Calculated properties

the study of a defect in HSE06 (with r2SCAN's lattice and size correction) run on cubic scandium oxide, tantalum on the scandium site finished: donor level below the CBM (HSE06) = 0.89 eV, acceptor transition level of the defect above the valence band maximum (HSE06) = 5.09 eV, depth of the deepest CTL from the closest band edge (HSE06 hybrid functional) = 1.11 eV
the study of a defect in HSE06 (with r2SCAN's lattice and size correction) run on rock salt strontium oxide, vanadium on the strontium site finished: donor level below the CBM (HSE06) = 1.69 eV, depth of the deepest CTL from the closest band edge (HSE06 hybrid functional) = 2.29 eV
a hydrogen-like model (on r2SCAN+rVV10's band mass) run on ordered Bi2Se0.5S2.5 (C2/m), interstitial hydrogen (remark: a hydrogen-like estimate) finished: donor level below the CBM (HSE06) = 0.00 eV, depth of the deepest CTL from the closest band edge (HSE06 hybrid functional) = 0.00 eV
the study of a defect in HSE06 (with r2SCAN+rVV10's lattice and size correction) run on ordered Ga0.5Al0.5Sb (P-4m2), interstitial chlorine finished: donor level below the CBM (HSE06) = 0.62 eV, acceptor transition level of the defect above the valence band maximum (HSE06) = 0.48 eV, depth of the deepest CTL from the closest band edge (HSE06 hybrid functional) = 0.48 eV
the study of a defect in HSE06 (with r2SCAN's lattice and size correction) run on Ag3AsS4 (Pmn21), interstitial Zn finished: donor level below the CBM (HSE06) = 0.75 eV, depth of the deepest CTL from the closest band edge (HSE06 hybrid functional) = 0.75 eV
the study of a defect in HSE06 (on r2SCAN's structures) run on ordered Hf0.25Zr0.75O2 (P1), chlorine on the oxygen site finished: donor level below the CBM (HSE06) = 0.53 eV, acceptor transition level of the defect above the valence band maximum (HSE06) = 5.07 eV, depth of the deepest CTL from the closest band edge (HSE06 hybrid functional) = 0.53 eV
the study of a defect in HSE06 (with r2SCAN's lattice and size correction) run on CdGa4P4S (R3m), Ti on Cd's site finished: donor level below the CBM (HSE06) = 1.31 eV, depth of the deepest CTL from the closest band edge (HSE06 hybrid functional) = 1.02 eV
the study of a defect in HSE06 (with r2SCAN's lattice and size correction) run on Lu3Ga5O12 garnet, molybdenum on the gallium site finished: donor level below the CBM (HSE06) = 1.14 eV, depth of the deepest CTL from the closest band edge (HSE06 hybrid functional) = 2.45 eV
the study of a defect in HSE06 (with r2SCAN's lattice and size correction) run on Lu3TaO7 (C2221), Ta on Lu's site finished: donor level below the CBM (HSE06) = 1.44 eV, acceptor transition level of the defect above the valence band maximum (HSE06) = 4.11 eV, depth of the deepest CTL from the closest band edge (HSE06 hybrid functional) = 1.44 eV
the study of a defect in HSE06 (on r2SCAN's structures) run on LuBiO4 (P2/c), Rh on Lu's site finished: donor level below the CBM (HSE06) = 0.70 eV, depth of the deepest CTL from the closest band edge (HSE06 hybrid functional) = 0.70 eV
the study of a defect in HSE06 (with r2SCAN's lattice and size correction) run on tetragonal lanthanum vanadate, vanadium-on-lanthanum antisite finished: donor level below the CBM (HSE06) = 2.63 eV, acceptor transition level of the defect above the valence band maximum (HSE06) = 3.49 eV, depth of the deepest CTL from the closest band edge (HSE06 hybrid functional) = 2.03 eV
the study of a defect in HSE06 (with r2SCAN's lattice and size correction) run on orthorhombic yttrium molybdate (Pbcn), bromine on the oxygen site finished: donor level below the CBM (HSE06) = 1.71 eV, acceptor transition level of the defect above the valence band maximum (HSE06) = 5.50 eV, depth of the deepest CTL from the closest band edge (HSE06 hybrid functional) = 1.71 eV